DFT results

We ran HSE on the (010) surface of MgTi11O20 (Cm) (ending in 2 O over Ti2O2, Ti2O2, 2 O and MgTiO2, from the bulk band edges) and found that its EA is 3.43 eV.

We ran r2SCAN with HSE06 band edges on Se_i in YAgSe2 (P212121) (remark: further charges may be stable) and found that its full width at half maximum of the emission band at room temperature for hole capture at charge -1 is 0.50 eV.

When strontium nickel tungstate(001) surface (I4/m) (terminated by half a layer of Sr2O2 over NiWO4) is calculated with r2SCAN+U, the E_surf is 1.39 J m-2.

We ran r2SCAN with HSE06 band edges on V_Be in HgBeSe2 (Pna21) (optimal growth conditions for forming the defect) and found that its E_f(q = -2, EF = E_VBM) is 2.68 eV.

When C18H12F4MnN2O6(1-10) surface (P-1) (terminated by H (out of CH) over N, C (out of CF), H, C, C, H, C (out of CO2), C, half a layer of H and 2 H and, on the other side, terminated by half a layer of H over H, 2 O (out of CO2), F (out of CF), C (out of CH) and C) is calculated with r2SCAN+rVV10, the γ_avg is 0.22 J m-2 and the mean direction-averaged surface stress (tensile positive) is 0.2 N/m.

We ran r2SCAN with HSE06 band edges on H_i in dimagnesium titanate (P4122) and found that its full width at half maximum of the emission band at room temperature for hole capture at charge 0 is 0.71 eV.

When Se_i in YSbSe3 (P21/m) is calculated with r2SCAN+rVV10 with HSE06 band edges (remark: further charges may be stable), the zero-phonon energy for electron capture at a centre of charge -1 is 1.03 eV, the relaxation energy for electron capture in charge state -1 is 0.32 eV, the average vibrational quantum for electron capture by a centre of charge -1 is 20 meV, the HR factor S, lower limit (e⁻ capture, charge state -1) is 16.1, the classical barrier height Eb for radiationless electron capture at defect charge -1 is 0.40 eV and the luminescence band maximum for radiative capture of an electron by the defect with charge -1 is 0.71 eV.

We ran r2SCAN with HSE06 band edges on H_i in Fr2ZrW3O12 (C2) (optimal growth conditions for forming the defect) (remark: further charges may be stable) and found that its E_f(q = +1, EF = E_VBM) is -2.28 eV and its E_f(q = 0, EF = E_VBM) is 1.19 eV.

When a random solid solution of Cu2CdSiSe0.417S3.583 (Pmn21) is calculated with HSE, the theoretical Eg is 2.26 eV.

We ran HSE on V_Ir in IrSiS (P21/c) and found that its charge-state transition level (0/+) referenced to the VBM is 0.75 eV, its donor ionization energy (0/+) is 1.06 eV, its acceptor ionization energy (-/0) is 1.08 eV and its charge-state transition level (-/0) under the CBM is 0.73 eV.

When HfV2(110) surface (I4122) (terminated by half a layer of Hf over 2 V) is calculated with r²SCAN, the change in distance of the outermost Hf atoms from the slab midplane on relaxation is -0.29 Å.

We ran HSE on the Zr_Hf–In_Hf complex in baddeleyite-type hafnium dioxide (remark: shallow levels aren't counted) and found that its highest stable charge state q_max is 1 e and its lowest stable charge state q_min is -1 e.